harmonic transition-state theory on rev-vdW-DF2 predicts that the reaction cyclo[CH2CH2CHCHCH]* → CpH* + H* on N-terminated ε-TaN(10-11) (remark: this method missed its lab check on barriers; the barrier may be too low, as DFT didn't follow the whole path) has a base-10 logarithm of the forward reaction rate constant in s⁻¹ at 200 °C of 5.6, a base-10 logarithm of the forward reaction rate constant in s⁻¹ at 300 °C of 7.0, a base-10 logarithm of the forward reaction rate constant in s⁻¹ at 400 °C of 8.0 and a log₁₀(k_−1/s⁻¹), reverse step, per site with θ = 1 for each reacting adsorbate, T = 300 °C of -0.8.
PBE0-D3(BJ)//ωB97X-D3(BJ) gives the gas-phase ion-pair formation e⁻ + RhCp(thf) → Rh(thf)⁺ + Cp⁻ + e⁻ (thf: tetrahydrofuran) (remark: not checked against measurements) a thermochemical threshold at 0 K of 7.48 eV.
RPBE//r2SCAN+rVV10 predicts that platinum (111) surface, bare before adsorption, with 22.5 × 10¹⁴ O atoms/cm² adsorbed (simulation cell with a 0.80 nm² cross-section parallel to the surface) (remark: a rebuilt layer, which a real surface needn't reach; r2SCAN+rVV10 missed its lab check on level shifts; r2SCAN+rVV10's magnetism here may be an artefact) has a surface work function of 5.87 eV and a modification-induced work function change, ΔΦ of 0.37 eV.
HSE06 on r2SCAN geometries predicts that an ordered alloy with Ga on 1 of 8 Al sites in AlN (space group P63mc) (wurtzite structure, neutral Al7GaN8 cell of symmetry P3m1, in tension along [0001], other stresses relaxed) (remark: not checked against measurements; earlier instabilities weren't tested) has a tensile σ_ideal (estimated at r2SCAN ε_peak) of 41.4 GPa.